{"compound": "Sc2GaAlO6", "space_group": "R3", "method": "HSE", "calculated band gap [eV]": 6.35}
{"compound": "ScTaAl2", "space_group": "Pmn21", "system": "-1% biaxial strain in the (001) plane", "method": "GGA-PBEsol", "average volume per atom [Å3/atom]": 18.2}
{"compound": "K5AgSe3", "space_group": "P-62m", "system": "+1.5% biaxial strain in the (0001) plane", "method": "GGA-PBEsol", "perpendicular strain ε⊥ along the (0001) normal [%]": -0.014}
{"compound": "K2TaNbO6", "space_group": "P4/mmm", "system": "-1% biaxial strain in the (001) plane", "method": "GGA-PBEsol", "average volume per atom [Å3/atom]": 12.5}
{"compound": "TaSiC2", "space_group": "P63mc", "method": "r²SCAN", "remark": "doubtful: it includes the strain energy of another functional's geometry", "formation energy [eV/atom]": -0.01}
{"compound": "MoN", "space_group": "P63/mmc", "measured": "MoN (hexagonal): density = 9.2 g/cm³ (298 K)", "method": "GGA-PBEsol", "crystal density [g/cm^3]": 9.293, "⟨dNN⟩ [angstrom]": 2.147, "lattice parameter a [angstrom]": 2.833, "cell length c [angstrom]": 11.30, "smallest separation between any molybdenum atom and another atom [angstrom]": 2.132}
{"compound": "InGaAsSb", "space_group": "Pmm2", "system": "-2.25% uniaxial strain along [010]", "method": "GGA-PBEsol", "lattice parameter a [angstrom]": 4.290, "unit-cell parameter b [angstrom]": 4.233, "cell length c [angstrom]": 6.187, "crystal density [g/cm^3]": 5.635, "⟨dNN⟩ [angstrom]": 2.573, "shortest In–neighbor distance in the first coordination shell [angstrom]": 2.630}
{"compound": "LiBiO3", "space_group": "R3c", "system": "on the lattice of LiNbO3", "method": "GGA-PBEsol", "frequency of the lowest Γ-point optical mode (negative values denote imaginary frequencies) [1/cm]": 159.2}